Simulation summary

- C$_5$H$_4$N$_2$O$_2$ (Pnma): r2SCAN+rVV10 average Bader volume of C 8.1 Å^3, average Bader volume of H 4.7 Å^3, average Bader volume of O 17.0 Å^3, average Bader volume of N 15.0 Å^3